Computed values

- 4H-SiC [P63mc], As on Si's site next to F on C's site, 4H polytype, charge 0, on the Si site with 4 C at 1.89 to 1.90 Å and the C site with 4 Si at 1.89 Å: r2SCAN meta-GGA (remark: such values missed their lab check) initial-state C 1s core-level shift (CLS) in binding energy vs. pristine bulk, mean over 2 atoms 3.7 Å from the defect centre -0.08 eV, initial-state ΔBE(Si 2p) vs. defect-free crystal (single atom at r = 4.1 Å from defect center) 0.07 eV